{"formula": "formation of [Al(HCO₃)(OH)(H₂O)₄]⁺ and H₂O from [Al(H₂O)₆]³⁺ and CO₃²⁻ in aqueous solution", "case": "ligand, in any protonation state: carbonate", "xc": "ωB97M-V/C-PCM//B3LYP-D4 with no outer waters", "remark": "the same calculation in ωB97M-V/SMD missed its lab check", "log10 of the binding constant at 25 °C": 49.1}
{"formula": "the gas-phase dissociative ionization e⁻ + SiF3(SMe) → SiF2(SMe)⁺ + F + 2 e⁻", "xc": "PBE0-D3(BJ)//ωB97X-D3(BJ)", "remark": "not checked against measurements", "thermochemical threshold energy at 0 K [eV]": 14.20}
{"formula": "amorphous In-Ga-Zn oxide (In:Ga:Zn = 2:1:2)", "case": "O atom (bonded to 1 In, 1 Ga and 1 Zn; 2.80 Å from the defect) at interstitial H (charge +1; as a hydroxyl; nearest metals Zn at 2.5 Å, Zn at 2.5 Å, Zn at 2.5 Å, In at 2.6 Å and In at 2.7 Å)", "xc": "r2SCAN meta-GGA", "remark": "such values missed their lab check; a learned potential made the glass; the structure isn't a minimum in HSE06", "quadrupole coupling C_Q of ¹⁷O [MHz]": 4.11, "field-gradient asymmetry η": 0.55}
{"formula": "an isolated pair of neutral As and Hg atoms", "case": "lowest electronic state found, spin-unrestricted", "xc": "scalar-relativistic CCSD(T)", "remark": "unlike r2SCAN's", "net number of unpaired spins (2.2 Å apart)": 1}
{"formula": "α-cristobalite SiO2(101) with 4.9 single silanols per nm²", "case": "reaction O-SiH2I* + NH2 → O-SiHI* + NH3 (hydrogen abstraction by a radical; following O-H* + SiH2I2 → O-SiH2I* + HI; the grafted Si is bonded to one O of the surface), 1.63 nm² cell", "xc": "r2SCAN+rVV10", "highest occupied level of the slab (before the step, relative to vacuum) [eV]": -7.12, "lowest unoccupied level of the slab (before the step, relative to vacuum) [eV]": -1.46, "change in the cell's outward dipole (at the transition state, from the surface before the step) [e Å]": 0.26}
{"formula": "substitutional nitrogen impurity (N_O) in an amorphous oxide of Ga and Zn in the atomic ratio 2:1", "case": "O site, d(Ga–O) = 1.82, 1.84 Å and d(Zn–O) = 1.95 Å in the defect-free cell", "xc": "HISS", "remark": "a learned potential made the glass; not checked against measurements, and a related check on crystals missed; a single hole may be bound too weakly; one site in one model", "effective correlation energy U [eV]": 0.84}
{"formula": "the reaction CH3C(CH)O* + O* → CH3C(C)O* + OH* on Ru(10-15)", "xc": "rev-vdW-DF2", "remark": "not checked against measurements", "reaction energy (each species adsorbed separately) [eV]": -0.43}
{"formula": "the aqueous cleavage of the Si-O bond of Si(OH)3-OPO(OH)2 (a cluster model of phosphosilicate glass) by HF with H3O⁺", "case": "3 further explicit waters, etchant at 1 mol/L, its parts already together, associative path", "xc": "r2SCAN-D4/SMD//B3LYP-D4", "remark": "this method missed its lab check", "Gibbs energy of the reactant complex relative to the separated reactants (25 °C) [kJ/mol]": -4.6, "Gibbs energy of the first transition state relative to the separated reactants (Si-F forms and 2 H transfers, 25 °C) [kJ/mol]": 25.2, "Gibbs energy of the first intermediate relative to the separated reactants (adduct, 25 °C) [kJ/mol]": -21.1, "Gibbs energy of the second transition state relative to the separated reactants (H transfer, 25 °C) [kJ/mol]": -12.1, "Gibbs energy of the second intermediate relative to the separated reactants (adduct, 25 °C) [kJ/mol]": -16.2, "Gibbs energy of the third transition state relative to the separated reactants (Si-O breaks, 25 °C) [kJ/mol]": -4.8}